Calculated properties

Formula	Space group	System	Theory	Remark	Result	expt.
Cu$_2$PbO$_2$	No. 15	-	SCAN	doubtful	direction-averaged hole mass m$_h$ (harmonic mean) 1.662 m0	-
Pb2HfTiO6	Pmm2	+1.6% biaxial strain in the (001) plane	DFT-PBE	doubtful	direction-averaged hole mass m$_h$ (harmonic mean) 0.584 m0	-
CO2	C2/c	-	GLLB-SC	-	direction-averaged hole mass m$_h$ (harmonic mean) 2.075 m0	-
La$_2$YLuO$_6$	No. 156	-2% biaxial strain in the (0001) plane	DFT-r2SCAN	doubtful	direction-averaged hole mass m$_h$ (harmonic mean) 2.027 m0	-
Pb2SSe	P-4m2	-	DFT-PBEsol	doubtful: the gap is so narrow that the bands may be inverted	direction-averaged hole mass m$_h$ (harmonic mean) 0.555 m0	-
Sr2HfTiO6	Amm2	-	WC	doubtful	direction-averaged hole mass m$_h$ (harmonic mean) 1.320 m0	-
hexagonal InGaO3	P63/mmc	-3% biaxial strain in the (11-20) plane	DFT (LDA)	-	direction-averaged hole mass m$_h$ (harmonic mean) 1.520 m0; total energy per atom referenced to zero strain 18.01 meV per atom; average in-plane stress (tensile positive) -8.105 GPa	-
CsLiZnF$_4$	No. 123	at 4 GPa	mBJ	-	direction-averaged hole mass m$_h$ (harmonic mean) 1.868 m0	-
ZnS	No. 186	+0.8% biaxial strain in the (0001) plane	DFT-PBEsol	-	direction-averaged hole mass m$_h$ (harmonic mean) 0.392 m0; total energy per atom referenced to zero strain 0.954 meV per atom; average in-plane stress (tensile positive) 1.259 GPa	unstrained ZnS (phase not stated): hole mass 0.58 m_e (300 K, zincblende and wurtzite not distinguished)
In$_2$GaSb$_3$Se$_9$	-	2D slab	DFT (LDA)	-	direction-averaged hole mass m$_h$ (harmonic mean) 0.385 m0	-
KBiTi2O6	P4/mmm	at 5 GPa	DFT-PBEsol	doubtful	direction-averaged hole mass m$_h$ (harmonic mean) 1.493 m0	-
ordered SnS$_{0.5}$Se$_{1.5}$	No. 156	-2.25% biaxial strain in the (0001) plane, other dimensions held	mBJ	doubtful	direction-averaged hole mass m$_h$ (harmonic mean) 0.587 m0	-
CdMnCl$_4$	-	2D slab, +1% uniaxial strain in its plane, at right angles to a shortest lattice vector	DFT-PBE	doubtful	direction-averaged hole mass m$_h$ (harmonic mean) 1.422 m0	-
ordered PbSe$_{0.2}$Te$_{0.8}$	No. 166	-4.5% uniaxial strain along [11-20], other dimensions held	LAK	doubtful	direction-averaged hole mass m$_h$ (harmonic mean) 0.097 m0	-
beta-BiI	-	+1.5% uniaxial strain along [100], other dimensions held	r2SCAN+D3(BJ)	-	direction-averaged hole mass m$_h$ (harmonic mean) 0.730 m0	-
K$_3$TaO$_8$	No. 121	+1.5% biaxial strain in the (001) plane	DFT-r2SCAN	doubtful: two programs disagree under PBEsol	direction-averaged hole mass m$_h$ (harmonic mean) 4.088 m0	-
W$_3$MoSe$_6$Te$_2$	No. 25	+1.8% shear strain between [010] and [001]	DFT (LDA)	-	direction-averaged hole mass m$_h$ (harmonic mean) 0.983 m0	-
Ba$_2$H$_3$NO$_6$	No. 189	-1% uniaxial strain along [0001]	DFT-r2SCAN	-	direction-averaged hole mass m$_h$ (harmonic mean) 1.360 m0; total energy per atom referenced to zero strain 0.473 meV per atom; stress along the uniaxial loading direction (positive for tension) -0.804 GPa	-
ZnSnCl6	-	sheet, on the lattice of ZnGeCl6	DFT-PBEsol	doubtful	direction-averaged hole mass m$_h$ (harmonic mean) 1.920 m0	-
ordered AlP$_{0.75}$As$_{0.25}$	No. 38	+1.2% uniaxial strain along [010]	DFT (LDA)	-	direction-averaged hole mass m$_h$ (harmonic mean) 0.317 m0	-
cubic perovskite MgZrO$_3$	-	-	PW91	doubtful	direction-averaged hole mass m$_h$ (harmonic mean) 1.607 m0	-
ordered Cd$_{0.25}$Mg$_{0.75}$O	No. 156	-	DFT-PBEsol	-	direction-averaged hole mass m$_h$ (harmonic mean) 1.135 m0	-
lithium niobite (LiNbO$_2$)	-	-	DFT-PBE	-	direction-averaged hole mass m$_h$ (harmonic mean) 0.687 m0	-
trigonal Te	P3121	-0.5% biaxial strain in the (0001) plane	DFT-r2SCAN	-	direction-averaged hole mass m$_h$ (harmonic mean) 0.217 m0	unstrained Te (P3121): hole mass 0.19 m_e